DFT results

Ir3Hf2Mg in P4/mmm, #123, using the MgNb2Ir3 cell parameters / GGA-PBEsol / computed energy band gap: 0.00 eV
B5N4P in I-4m2, #119 / HSE / computed minimum direct band gap: 2.413 eV
3R-CuLaO2, (0001)-plane biaxial strain: -2.4% / r²SCAN / wavenumber of the lowest-lying optical phonon at the Brillouin zone centre (negative if imaginary): 116.8 1/cm
NiCoPd2Ca2P4 in C222, #21 / HSE / ΔHf: -0.88 eV atom⁻¹
In4TlBr3I2 in C2/m, #12 / LDA / electron effective mass: 0.21 m_0
tetragonal scheelite bismuth orthovanadate, uniaxial strain ∥ [001]: +1% / r²SCAN / average transverse strain: -0.289 %
InMn2CuS4 in I-42m, #121 / GGA-PBEsol / compression modulus: 68 GPa
XA-type CoFe2Si, (001)-plane biaxial strain: +0.75% / r²SCAN / D(E) averaged from about 0.2 eV below to about 0.2 eV above EF: 0.532 states/eV per atom / average vF: 3.888 10⁵ m/s / DOS spin polarization near EF: -13.05 % / largest atomic spin magnetic moment: 2.832 μ_B / strain energy: 0.968 meV/atom / avg. in-plane stress (+ = tension): 1.676 GPa
potassium bisulfide (KHS) in P21/m, #11, (001)-plane biaxial strain: +1.2% / PBEsol+D3 / computed energy band gap: 3.22 eV
PbK2GeBr6 in R3, #146, at p = 3 GPa / GGA-PBEsol / wavenumber of the lowest-lying optical phonon at the Brillouin zone centre (negative if imaginary): 26.37 1/cm / mean electronic dielectric constant ε∞: 5.377 / directionally averaged long-wavelength refractive index: 2.319
ordered Si0.5Ge0.125Sn0.375 in P2, #3, uniaxial strain ∥ [001]: +2.4% / r²SCAN+SOC / D(E) averaged from about 0.2 eV below to about 0.2 eV above EF: 0.017 states/eV per atom / strain energy: 3.870 meV/atom / uniaxial tensile stress (negative in compression): 2.087 GPa
PdRh3 in I4/mmm, #139 / GGA-PBEsol / in-plane ρ0 × λ (⊥ c): 4.139 10⁻¹⁶ Ω m² / out-of-plane (c-axis) ρλ product: 5.644 10⁻¹⁶ Ω m²